First-principles data

1. SrLi₄Ge₃ (space group P4/mmm): MACE-MPA-0 (machine-learned potential) compression modulus 24 GPa
2. BeO₂ (space group Pa-3): MACE-MPA-0 (machine-learned potential) compression modulus 189 GPa
3. CaInCl3 (space group R3m): HSE06 hybrid DFT compression modulus 21 GPa
4. PtCu₃Al₆ (space group P3m1): SevenNet-0 (machine-learned potential) compression modulus 117 GPa
5. Zr2TaNi4Si4 (space group Imm2): MACE-MPA-0 (machine-learned potential) compression modulus 177 GPa
6. MnAg₁₀ (space group C2/m): PET-OMat-S (machine-learned potential) compression modulus 85 GPa
7. BaSrPt (space group P4/nmm): PET-MAD-S 1.6 (machine-learned potential) compression modulus 32 GPa
8. CaH2Se2 (space group P-3m1), on the lattice of CaH2S2: r²SCAN+rVV10 compression modulus 37 GPa
9. Nb₄ZrC₄ (space group I4/m): PET-MAD-S 1.6 (machine-learned potential) compression modulus 211 GPa
10. Hf2Cu2PbSiAs2 (space group P-4m2), on the lattice of Hf2Cu2GeSiAs2: DFT (PBEsol) compression modulus 174 GPa
11. Co₂AgPd (space group P2₁/m): PET-OMat-S (machine-learned potential) compression modulus 138 GPa
12. Sc₂InTe (space group R-3m): DFT (PBEsol) compression modulus 66 GPa